First-principles data

crystal  space group  theory  result
C₆H₅IN₂O₂  P1̄, No. 2  r²SCAN+rVV10  dE_g/dP -96.9 meV/GPa; theoretical ∂Eg/∂(ln V) 1.24 eV; theoretical change in the smallest direct energy gap per unit volumetric strain 1.06 eV; bulk modulus −V(∂P/∂V) 12.8 GPa
PdGeS3  C2/m  r²SCAN+rVV10  dE_g/dP -99.9 meV/GPa; theoretical ∂Eg/∂(ln V) 2.32 eV; theoretical change in the smallest direct energy gap per unit volumetric strain 2.17 eV; bulk modulus −V(∂P/∂V) 23.2 GPa
YAgTeS  P2₁, No. 4  r²SCAN+rVV10  dE_g/dP -32.8 meV/GPa; theoretical ∂Eg/∂(ln V) 1.96 eV; theoretical change in the smallest direct energy gap per unit volumetric strain 1.85 eV; bulk modulus −V(∂P/∂V) 59.8 GPa
K₂Hg₃Sn₂S₈  Aea2, No. 41  r²SCAN+rVV10  dE_g/dP -117 meV/GPa; theoretical ∂Eg/∂(ln V) 2.42 eV; theoretical change in the smallest direct energy gap per unit volumetric strain 0.88 eV; bulk modulus −V(∂P/∂V) 20.7 GPa
ordered Ga₀.₅Al₀.₅Sb  I4̄2d, No. 122  r²SCAN+rVV10  dE_g/dP 46.8 meV/GPa; theoretical ∂Eg/∂(ln V) -2.66 eV; bulk modulus −V(∂P/∂V) 56.8 GPa
C₁₂H₁₁CdCl₂N₅O₃  P1̄, No. 2  r²SCAN+rVV10  dE_g/dP -102 meV/GPa; theoretical ∂Eg/∂(ln V) 1.56 eV; theoretical change in the smallest direct energy gap per unit volumetric strain 1.67 eV; bulk modulus −V(∂P/∂V) 15.3 GPa
orthorhombic CaBr₂  -  r²SCAN+rVV10  dE_g/dP -74.3 meV/GPa; theoretical ∂Eg/∂(ln V) 1.90 eV; theoretical change in the smallest direct energy gap per unit volumetric strain 1.90 eV; bulk modulus −V(∂P/∂V) 25.5 GPa
Rb3LaY2Te6  C2/m  r²SCAN+rVV10  dE_g/dP -75.7 meV/GPa; theoretical ∂Eg/∂(ln V) 2.31 eV; theoretical change in the smallest direct energy gap per unit volumetric strain 0.98 eV; bulk modulus −V(∂P/∂V) 30.5 GPa